anatase TiO2 (I41/amd), Ni on Ti's site, net spin 0 μB at charge 0 and 1 μB at charge -1 by DD-r²SCAN (remark: the same atoms are lower as another defect; such values missed their lab check) → lattice relaxation energy in charge state 0, starting from the relaxed structure of charge state -1 0.92 eV, Huang–Rhys factor on the q = 0 potential energy surface, starting from the q = -1 structure 14, effective phonon energy at charge 0, 0/-1 configuration coordinate 57 meV, lattice relaxation energy in charge state -1, starting from the relaxed structure of charge state 0 0.98 eV, Huang–Rhys factor on the q = -1 potential energy surface, starting from the q = 0 structure 15, effective phonon energy at charge -1, 0/-1 configuration coordinate 58 meV
H/Si(100)-(2×1) (1 H per dimer atom, then H → Cl at 1.7 nm⁻²), recoil ejection of SiCl from the surface, one run with SiCl recoiling as a unit at an initial 10.16 eV along the outward normal, bound to the surface by 3 Si–Si bonds, its Si starting 1.95 Å below the uppermost atom, 1.18 nm² supercell at 0 K by r²SCAN molecular dynamics → potential energy change ΔV at 9.44 fs along the trajectory 0.97 eV, potential energy change ΔV at 19.55 fs along the trajectory 2.86 eV, potential energy change ΔV at 32.52 fs along the trajectory 4.90 eV, potential energy change ΔV at 47.51 fs along the trajectory 6.13 eV, potential energy change ΔV at 65.11 fs along the trajectory 6.94 eV, potential energy change ΔV at 87.11 fs along the trajectory 7.46 eV
CH3OH/HfSi(210) (Si termination, lattice parameters b < c < a) by optB88-vdW//rev-vdW-DF2 (remark: the same calculation in rev-vdW-DF2 missed its lab check) → binding energy to the surface (negative if bound) -1.20 eV, formation energy w.r.t. CH4(g) + H2O(g) + H2(g) -0.04 eV
β-phase Si3N4(0001), clean and reconstructed, one impact of a neutral 50 eV Ar atom, incident along the normal, aimed at a point 0.1 Å from the middle of the widest gap between the top atoms, trajectory axis 0.24 Å from N sitting 1.7 Å below the top and 1.54 Å from Si sitting 1.9 Å below the top, slab temperature 0 K, depth below the host's uppermost atom (above it counts as negative) by r²SCAN molecular dynamics (remark: the slab is thin for this impact; one trajectory, not a mean) → depth of the incident particle at 38.7 fs 2.15 angstrom, depth of the incident particle at 83.9 fs 3.37 angstrom, depth of the incident particle at 150.9 fs 1.56 angstrom, depth of the incident particle at 201.3 fs -0.51 angstrom, depth of the incident particle at 229.1 fs -1.73 angstrom
beta-gallium oxide, In_{Ga}-Zr_{Ga} associate, defect charge +1, Ga site with CN = 6, host d(Ga–O) = 1.94–2.07 Å by DFT (r2SCAN) → q_Bader(O) averaged over 2 atoms 3.4 Å from the defect center -1.29 e, q_Bader(Ga) averaged over 2 atoms 4.1 Å from the defect center 2.00 e, q_Bader(Ga) for one atom 4.2 Å from the defect center 1.92 e, q_Bader(O) for one atom 4.7 Å from the defect center -1.30 e, q_Bader(Ga) for one atom 4.8 Å from the defect center 1.91 e
w-aluminum nitride, Ge_{Al}-Va_{Al} associate, charge 0, spin 1, about C1 symmetry, nucleus: N with 3 Al at 1.87 to 1.88 Å, with the most spin by DD-PBE0 on HSE06 geometries → isotropic hyperfine parameter A_iso of ¹⁴N 14.8 MHz, ¹⁴N dipolar HFCC A_dip (A∥ = A_iso + 2A_dip) 18.3 MHz, CQ(¹⁴N) 5.35 MHz, N↑ − N↓ in the atom's Voronoi cell 0.806 electrons
vanadium disilicide (VSi2) (P6222), unsupported nanowire of diameter 0.82 nm with its axis along [0001], made, 27 atoms per unit cell, composition V9Si18 by DFT (r2SCAN) (remark: magnetic here, unlike the bulk, perhaps spuriously) → N(EF) 0.388 states/(eV atom)
cubic yttrium oxide, point defect O_{i}, overall spin moment 0 μB when the defect charge is +2, 1 μB when it is +1 by hybrid DFT (HSE06) (remark: the host also self-traps holes; such energies were too low in their lab check) → E_opt (vertical), hole photoionization to the valence band from charge +2 4.90 eV
Bi-doped GaN (P63mc, 6.25% of N sites substituted, 2.7×10²¹ cm⁻³), periodically repeated neutral dopants, lattice constants fixed at the undoped r2SCAN values, no SOC by TASK on r²SCAN geometries (remark: not checked against measurements) → calculated mean position of the lowest impurity band within the gap above E_VBM 0.57 eV, calculated E_min(IB) − E_VBM for the lowest in-gap impurity band -0.06 eV, calculated lowest gap impurity band, upper edge above the VBM 0.91 eV, occupancy of the lowest in-gap impurity band 100 %, bismuth share of the lowest impurity-derived band in the band gap 34 %, Bi-neighbor share of the lowest in-gap impurity band 26 %
amorphous Ga-Zn oxide (Ga:Zn = 2:1), Zn atom (bonded to 4 O; 2.47 Å from the defect) at interstitial H (charge +1; as a hydroxyl; nearest metals Ga at 2.3 Å, Zn at 2.5 Å, Zn at 2.5 Å, Ga at 2.9 Å and Ga at 3.1 Å) by DFT (r2SCAN) (remark: such values missed their lab check; a learned potential made the glass) → electric quadrupole interaction constant C_Q(⁶⁷Zn) -17.6 MHz, η (EFG) 0.53
bond scission of adsorbed Al(CH2CHCH2)(C2H5)2 that gives Al(CH2CHCH2)(C2H5)* and C2H5* on the Al-terminated (10-11) surface of Ni2Al3 by rev-vdW-DF2 (remark: the barrier may be too low, as DFT didn't follow the whole path) → length of the breaking Al-C bond in the transition state 2.57 angstrom, magnitude of the TS imaginary frequency with the slab atoms held fixed 48 1/cm, Bader charge on the adsorbate in the transition state (net) -2.24 e, ΔZPE‡ (forward) -0.02 eV
wurtzite zinc oxide (P63mc), point defect Ir_{Zn}, charge 0, spin 3/2, about C3v symmetry, nucleus: O with 4 Zn at 1.96 to 1.98 Å, 4.94 Å from the atom with the most spin, mean of 3 alike by PBEsol on HSE06 geometries → isotropic ¹⁷O HFCC -2.00 MHz, anisotropic ¹⁷O hyperfine coupling constant b (A∥ = a + 2b) -0.20 MHz, ¹⁷O quadrupole coupling constant 0.28 MHz, N↑ − N↓ in the atom's Voronoi cell 0.004 electrons